According to r2SCAN+rVV10, La5AuSe8 (I-4) has a minimum gold–selenium bond distance d_min of 2.88 Å and a minimum lanthanum–selenium bond distance d_min of 2.98 Å.
At the r²SCAN level, Y5PtAg2 (Pbam) shows a minimum yttrium–platinum bond distance d_min of 2.72 Å and a minimum yttrium–silver bond distance d_min of 2.93 Å.
According to r²SCAN, Cu3As (P-3m1) has a smallest copper–copper separation d_min of 2.39 Å and a minimum copper–arsenic bond distance d_min of 2.41 Å.
At the r²SCAN level, Sc6CP2S3 (C2/m) shows a minimum scandium–carbon bond distance d_min of 2.31 Å, a minimum scandium–phosphorus bond distance d_min of 2.57 Å and a minimum scandium–sulfur bond distance d_min of 2.58 Å.
According to r²SCAN, Hf6FeSi2 (P-62m) has a minimum hafnium–iron bond distance d_min of 2.57 Å and a minimum hafnium–silicon bond distance d_min of 2.81 Å.
At the r²SCAN level, Pd5SnBi (P4/mmm) shows a minimum palladium–bismuth bond distance d_min of 2.78 Å, a smallest palladium–palladium separation d_min of 2.82 Å and a minimum palladium–tin bond distance d_min of 2.82 Å.
At the r2SCAN+rVV10 level, Rb3Bi2USe6 (C2/m) shows a minimum bismuth–selenium bond distance d_min of 2.97 Å, a minimum uranium–selenium bond distance d_min of 2.97 Å and a minimum rubidium–selenium bond distance d_min of 3.41 Å.
According to r2SCAN+U, FeCr3(PO4)6 (P1) has a minimum phosphorus–oxygen bond distance d_min of 1.51 Å, a minimum chromium–oxygen bond distance d_min of 1.79 Å and a minimum iron–oxygen bond distance d_min of 1.96 Å.
At the r²SCAN level, Co3Ni6Pt (P2_1/m) shows a smallest cobalt–cobalt separation d_min of 2.40 Å, a minimum cobalt–nickel bond distance d_min of 2.41 Å, a smallest nickel–nickel separation d_min of 2.42 Å and a minimum nickel–platinum bond distance d_min of 2.49 Å.
At the r²SCAN level, ZnGaF5 (Immm) shows a minimum gallium–fluorine bond distance d_min of 1.85 Å and a minimum zinc–fluorine bond distance d_min of 1.88 Å.
According to r²SCAN, Ag4Ga3Al (C2/m) has a minimum silver–gallium bond distance d_min of 2.75 Å and a minimum silver–aluminum bond distance d_min of 2.77 Å.
According to r2SCAN+rVV10, MnTi4S8 (P-3m1) has a minimum titanium–sulfur bond distance d_min of 2.39 Å and a minimum manganese–sulfur bond distance d_min of 2.50 Å.
At the r²SCAN level, La3Pd (Pnma) shows a minimum lanthanum–palladium bond distance d_min of 2.98 Å.
According to r²SCAN, VPd6Cu5 (Cmmm) has a minimum vanadium–palladium bond distance d_min of 2.60 Å and a minimum palladium–copper bond distance d_min of 2.61 Å.
At the r2SCAN+rVV10 level, La2AuAs (Cmcm) shows a minimum lanthanum–arsenic bond distance d_min of 2.98 Å and a smallest gold–gold separation d_min of 3.02 Å.
According to r2SCAN+rVV10, Cs2NpPu2Se6 (C2/m) has a minimum neptunium–selenium bond distance d_min of 2.84 Å, a minimum plutonium–selenium bond distance d_min of 2.92 Å and a minimum cesium–selenium bond distance d_min of 3.61 Å.